Calculated properties

We ran r2SCAN with HSE06 band edges on interstitial Ti in HfTiO4 (P-1) (remark: further charges may be stable) and found that its (+4/+3) level relative to the valence band maximum is 3.00 eV, its (+4/+3) level's depth below the conduction band minimum is 1.92 eV, its (+3/+2) level relative to the valence band maximum is 3.25 eV, its (+3/+2) level's depth below the conduction band minimum is 1.67 eV, its (+2/+1) level relative to the valence band maximum is 3.91 eV and its (+2/+1) level's depth below the conduction band minimum is 1.01 eV.
When the BaSrNb₄O₁₂(001) surface (P4/mmm, tetragonal) (top layer a half layer of BaO₂, then Nb₂O₄) is calculated with r2SCAN, the vertical relaxation of surface barium (negative towards the centre of the slab) is 0.10 Å and the vertical relaxation of surface oxygen (negative towards the centre of the slab) is 0.01 Å.